Computed values

[HSE06 on r2SCAN geometries] gallium nitride (GaN) [F-43m], iron replacing gallium at the intrinsic stacking fault on the (111) plane, charge 0 (remark: not checked against measurements): segregation energy (on the site nearest the fault plane, negative if bound) = 0.001 eV, segregation energy (on the lowest site near the fault, negative if bound) = -0.003 eV
[HSE06 on r2SCAN geometries] InAs [F-43m], C on As's site at the coherent twin boundary on (111), a rotation twin, charge -1 (remark: not checked against measurements): segregation energy (on the site nearest the fault plane, negative if bound, from the side of the polar fault on which the guest's energy is lower) = 0.024 eV, segregation energy (on the lowest site near the fault, negative if bound, from the side of the polar fault on which the guest's energy is lower) = 0.009 eV
[RPBE on rescaled rev-vdW-DF2 geometries] Cu substituting for one Si atom in the top layer of the Co/Si-terminated CoSi(100) surface (remark: the same calculation in rev-vdW-DF2 missed its lab check on pure metals): segregation energy (from the like site 4.4 Å deep, negative if this site is favored) = -0.06 eV
[r²SCAN] copper (Cu) [Fm-3m], Rh_Cu at the ESF on the (111) plane (remark: not checked against measurements): segregation energy (on the site nearest the fault plane, negative if bound) = 0.023 eV, segregation energy (on the lowest site near the fault, negative if bound) = 0.008 eV
[HSE06 on r2SCAN geometries (VASP)] InSb [F-43m], Ge on In's site at the intrinsic stacking fault on (111), charge +1 (remark: not checked against measurements; uncertain by about 0.005 eV from the potential step across the fault): segregation energy (on the site nearest the fault plane, negative if bound, from the side of the polar fault on which the guest's energy is lower) = 0.011 eV, segregation energy (on the lowest site near the fault, negative if bound, from the side of the polar fault on which the guest's energy is lower) = 0.005 eV
[r2SCAN+rVV10 on rescaled rev-vdW-DF2 geometries] I_Mo defect 3.1 Å beneath the Si-terminated surface of tetragonal MoSi2(112) (remark: the same calculation in rev-vdW-DF2 missed its lab check on pure metals; metastable, as a structure with a displaced host atom lies over 1 eV lower; reference state: metastable, as a structure with a displaced host atom lies lower): segregation energy (from the like site 5.0 Å deep, negative if this site is favored) = -1.02 eV
[rev-vdW-DF2] C in place of one Ni atom 1.4 Å below the Al-terminated NiAl(100) surface, C relaxes off the site (remark: this method missed its lab check on pure metals; reference state: run without spin, though it may be magnetic): segregation energy (from the like site 4.3 Å deep, negative if this site is favored) = -2.46 eV
[HSE06 on r2SCAN geometries] aluminum nitride (AlN) [P6_3mc], substitutional Ge on the N site at the (10-10) IDB*, charge -1 (remark: not checked against measurements): segregation energy (on the site nearest the fault plane, negative if bound) = 0.048 eV, segregation energy (on the lowest site near the fault, negative if bound) = -0.013 eV